{"compound": "AuPtCa2", "space_group": "P2_1/m, monoclinic", "method": "PBEsol", "formation energy per atom [eV atom⁻¹]": -0.81}
{"compound": "Ga2Ca2O5", "space_group": "Ima2, orthorhombic", "system": "Ge(O) center (4-fold site), 1 in every 20 substituted", "method": "HSE06", "length of lattice vector a [angstrom]": 15.31, "length of lattice vector b [angstrom]": 5.513, "lattice parameter c [angstrom]": 5.423, "mean dopant-site bond length (CN = 2) [angstrom]": 2.351, "relative change in volume per atom [%]": 5.008}
{"compound": "In5AlSb6", "space_group": "P3m1", "system": "As substituting for Sb (site 4 of 6), 1 in 18", "method": "r2SCAN+SOC", "remark": "doubtful: it includes the strain energy of another functional's geometry", "substitution energy [eV]": -0.11}
{"compound": "CaMg6Zn6", "space_group": "P6/mmm", "method": "AM05", "N(E) within ~0.4 eV of EF [states/eV per atom]": 0.318}
{"compound": "Ba2LaFe3O9", "space_group": "P-3m1", "system": "neutral O vacancy (site 1 of 2), 45-atom cell", "method": "r2SCAN", "N(E) within ~0.4 eV of EF [states/eV per atom]": 0.219, "spin polarisation in the vicinity of the Fermi level [%]": -22.54, "M_tot per cell [Bohr magnetons]": 39.18, "max. atomic spin moment ms [Bohr magnetons]": 3.677}
{"compound": "TaCuZn2", "space_group": "P4mm", "method": "PBEsol", "minimum optical phonon frequency ω_min at the Γ point (imaginary modes negative) [cm-1]": 111.0}
{"compound": "RuTi2Sr3O9", "space_group": "Cmmm, orthorhombic", "system": "Nb(Ti) center, 1 in every 4 substituted", "method": "r2SCAN", "length of lattice vector a [angstrom]": 5.565, "length of lattice vector b [angstrom]": 16.70, "lattice parameter c [angstrom]": 3.936, "mean dopant-site bond length (CN = 6) [angstrom]": 1.967, "relative change in volume per atom [%]": 1.683}
{"compound": "In2BaTe4(101)", "space_group": "P4/nbm, tetragonal", "system": "13.6 Å thick", "method": "LDA", "remark": "doubtful: it includes the strain energy of another functional's geometry", "surface energy σ [J/m²]": 0.49}